Simulation summary

InNb2C MAX phase, neutral N in an interstitial position, 32 atoms per supercell, pure elements as reference | DFT-r2SCAN (remark: doubtful: it includes the strain energy of another functional's geometry) | defect formation energy 1.0 eV
(11-20) trigonal Al2NP surface in #156, 5.2 Å thick film | vdW-DF-C09 | calculated direct gap Eg,dir 1.635 eV
chalcopyrite ZnSiAs2 | DFT-PBEsol | unit-cell edge length a 5.594 Å | cell length c 10.93 Å | volumetric mass density 4.724 g/cm^3 | mean nearest-neighbor separation 2.387 Å | mean Zn–neighbor distance (4 nearest neighbors) 2.438 Å [experiment: a = 5.61, c = 10.88 Å (chalcopyrite, 298 K), density 4.72 g/cm³ (chalcopyrite, 298 K, X-ray)]
monoclinic W3NbS8 in #8, two-dimensional (2D) nanosheet, 2-layer stack | DFT (LDA) | mean density of states in a window of roughly ±0.2 eV centred on EF 0.301 states/eV per atom
tetragonal CdHgTe2 in #115 | PET-OMat-S (machine-learned potential) | B0 33 GPa
tetragonal PbZrSrBaO6 in #131 | DFT-PBEsol | E_f -2.6 eV/atom
hexagonal TiRbPBr2 in #187, neutral Ti-on-P antisite, 35-atom supercell | DFT-r2SCAN | mean density of states in a window of roughly ±0.4 eV centred on EF 0.327 states/eV per atom
TiMn2 in P63/mmc | DFT-PBEsol | unit-cell edge length a 4.674 Å | cell length c 7.715 Å [experiment: a = 4.826, c = 7.924 Å (MgZn2 type (C14))]
rhombohedral BiMnSbTe4 in #160, two-dimensional (2D) nanosheet, 2-layer stack | r2SCAN+rVV10 | magnetic moment per atom 0.7 μ_B/atom
orthorhombic AuK3Si4 in #59 | DFT-PBEsol | electron effective mass m* 0.57 mₑ
trigonal Zn2SeTe in #156, I-for-Te substitution, 1 in every 9 substituted | DFT-PBEsol | unit-cell edge length a 4.156 Å | cell length c 6.789 Å | average bond length at the dopant site (4 nearest neighbors) 2.807 Å | ΔV/V (per-atom volumes) 1.495 %
PtPb4 in P4/nbm, (101) surface, 6.7 Å film | DFT-PBEsol | mean nearest-neighbor separation 2.769 Å | geometric slab thickness excluding atomic radii 6.107 Å | minimum nearest-neighbour distance 2.701 Å
(11-20) rhombohedral NiPt2CoSi2 surface in #160, 5.8 Å thick film | MACE-MPA-0 (machine-learned potential) | γ_surf 1.7 J m⁻²
NbMoReS6, neutral S vacancy (next to 2 Mo and 1 Nb) in a sheet, 27-atom cell | r2SCAN+D3(BJ) | E_vac − E_CBM 4.8 eV
(010) orthorhombic MoW surface in #65, 11.1 Å thick film | DFT-PBE | WF 4.6 eV
(110) tetragonal BiNb surface in #109, 6.8 Å thick film | WC | WF 4.0 eV
(010) orthorhombic AlYGe surface in #63, 15.5 Å thick film | DFT-PBEsol (remark: doubtful) | mean density of states in a window of roughly ±0.2 eV centred on EF 0.357 states/eV per atom
(110) c-BP surface, 9.5 Å thick film | DFT-PBE | γ_surf 2.0 J m⁻²
Sn3Si2 in Cm | DFT-r2SCAN | atomic volume 29 Å³ per atom
monoclinic W2TaCN2 in #8 | DFT-PBE | E_f -0.5 eV/atom
TiVSi2 in Immm, (100) surface, 6.8 Å film | DFT-PBEsol | mean density of states in a window of roughly ±0.2 eV centred on EF 0.801 states/eV per atom
β-GaS in P63/mmc, Pb substituting for Ga, under +1% of biaxial strain in the (0001) plane, 1 in 16 | PBE+D3(BJ) | calculated HOMO-LUMO energy gap ΔEHL 0.000 eV
V3B2 in P4/mbm, (100) surface, 8.6 Å film | DFT-PBE | mean nearest-neighbor separation 2.035 Å | geometric slab thickness excluding atomic radii 7.469 Å | minimum nearest-neighbour distance 1.727 Å
monoclinic GeHfO4 in #11 | HSE06@PBE | calculated direct gap Eg,dir 5.899 eV